First-principles data

## PdO2F5 in P1, at 1 GPa
rev-vdW-DF2 results
calculated band gap E_g: 0.00 eV

## SbBS in R-3m, on the lattice of SbBSe
r²SCAN+rVV10 results
calculated band gap E_g: 0.00 eV

## ZrNbV4 in Cm
r²SCAN+SOC results
calculated band gap E_g: 0.00 eV

## AgGaS2 in P3m1
B3LYP results
calculated band gap E_g: 1.89 eV
lab value: AgGaS2 (chalcopyrite, I-42d): band gap = 2.55 eV

## Cd3HgSe4 in R3m
rVV10 results
calculated band gap E_g: 0.00 eV

## BaCdSeTe in R3m, on the lattice of BaSrSeTe
hybrid DFT (HSE06) results
calculated band gap E_g: 1.69 eV

## Mn2In in Cmcm
DFT-PBEsol results
remark: not the ground state
calculated band gap E_g: 0.00 eV

## VPtSe3Te in Cm, +3% biaxial strain in the (100) plane
HSE06+D3(BJ) results
calculated band gap E_g: 0.00 eV